First-principles data

With r2SCAN, we obtain for Cs₅PuO₆ (C2/m) a computed minimum direct band gap of 2.36 eV and a computed electronic band gap Eg with SOC included of 1.75 eV.